Calculated properties

## amorphous phase of In-Ga-Zn-O with 1:4:1 cation stoichiometry, O atom (bonded to 1 In and 2 Ga; 3.43 Å from the defect) at an O vacancy holding two H (charge +2; as one H on metal and a hydroxyl; the missing O was bonded to 3 Ga; nearest metals Ga at 1.8 Å, Ga at 2.4 Å, Ga at 2.8 Å, Ga at 2.9 Å and Ga at 3.1 Å)
HSE06 on r2SCAN geometries results
remark: such values missed their lab check; a learned potential made the glass; the sign means little, as η is near 1
oxygen-17 quadrupolar coupling C_Q: 4.60 MHz

## the aqueous reaction H2O + Si(SiH3)(OSiH3)3 → SiH3(OH) + Si(OH)(SiH3)(OSiH3)2, undissociated molecules at 1 mol/L in pure water, no explicit solvent
r2SCAN-D4/SMD//B3LYP-D4 results
remark: checked against only a few measurements
Gibbs free energy of reaction at 25 °C: 6.1 kJ mol⁻¹

## an O vacancy in a stack of amorphous Al2O3 between W(110) electrodes with 6.2 more O per nm², 3.8 Å from the electrode's outer plane at interface 1, in the amorphous Al2O3, at a site bonded to 3 Al, 8.8×10¹³ per cm²
r2SCAN results
remark: one site in one model; only metastable here; unstable Bader basins
number of electrons the electrode gains from the defect, from Bader analysis: 0.87

## adsorbate-free Mo(110), Cl atom (in Cl3Si; bonded to Si) of the adsorbed product of the step SiCl4 → SiCl3* + Cl*, coverage 0.89 per nm²
r2SCAN ΔSCF on r2SCAN+rVV10 geometries results
remark: its lab check passed, but had no case like this; the product may have lower forms; a charge-transfer final state, so the main line may lie higher
binding energy of the Cl 2p3/2 photoemission line (zero at the Fermi level, calibrated using one measured line): 199.31 eV

## wurtzite AlN doped with 33.3% Sc on the cation sites, with the dopants aligned in continuous columns along the c axis, stress-free, Al32Sc16N48 cell
r2SCAN+rVV10 results
lattice parameter a: 3.259 Å
lattice parameter c: 5.005 Å

## non-crystalline Al2O3 with 7.2 surface OH groups per square nanometer, Mo(CO)6 adsorbed on a full inhibitor layer of ethanol (bound by EtOH + OH* → C2H5O* + H2O; 5.4 per nm²), 1.11 nm² cell
optB88-vdW//r2SCAN+rVV10 results
remark: not checked against measurements; one patch of a glass that a learned potential made; the slab has a lower form
energy of molecular adsorption, with negative values meaning bound: -0.76 eV

## S adatom on bare TiN(100)
rev-vdW-DF2 results
remark: the same calculation in r2SCAN+rVV10 missed its lab check on barriers; the saddle is unconfirmed; the program warned about an electronic state
lowest hopping diffusion barrier: 0.227 eV

## α-cristobalite SiO2(101) with 4.9 single silanols per nm², band of the Mo-O stretch of O bonded to Mo and Si (mixed with the Si-O stretch of O bonded to Mo and Si; one mode per cell) at the reacting site after the step O-MoCl4* + H2O → O-MoCl3(OH)* + HCl (earlier: MoCl5 binds at O-H and loses Cl as HCl), 1.6 nm² cell
PBEsol results
remark: the product may have lower forms
d_avg of the bonds involved in the stretching mode: 1.809 Å

## Zn + Ga system (two neutral atoms in free space), lowest electronic state found, classical scattering by the repulsive part of the potential, Zn striking Ga at rest, by laboratory energy
scalar-relativistic r2SCAN results
remark: not checked against measurements
nuclear stopping power per unit atomic number density at 194 eV: 350 eV Å²
nuclear stopping power per unit atomic number density at 581 eV: 671 eV Å²
nuclear stopping power per unit atomic number density at 1938 eV: 1210 eV Å²
nuclear stopping power per unit atomic number density at 5813 eV: 1830 eV Å²

## a parallel bilayer of boron phosphide on MoS2 in AbA Ab stacking, sites lettered from the bottom, anions in capitals, strained to a common lattice
optB86b-vdW results
remark: not checked against measurements
electrostatic potential step Δφ across the slab (vacuum above minus below): 145.3 mV

## an SnS-type monolayer of GeS, at +4% strain along the armchair axis with the other axis held, relaxed from a polar start
r2SCAN results
remark: not checked against measurements
VBM energy with the top-side vacuum level set to zero: -5.424 eV
CBM energy referenced to the top-surface vacuum level: -3.292 eV

## substitutional S on the Sc site at the Al3Sc(111)/Ru(0001) coincidence interface, substituting for Sc 1.9 Å from the interface plane, one solute atom per 0.87 nm², matched at 3:13 surface cells, rotated by 16.1°, Ru strained by 2.7% and 2.7%
r2SCAN results
remark: not checked against measurements; an idealized interface, with no sites tried inside the Ru; the solute relaxes over 1 Å off that site
E_seg relative to a substitutional site in bulk Al3Sc (negative if bound): -1.11 eV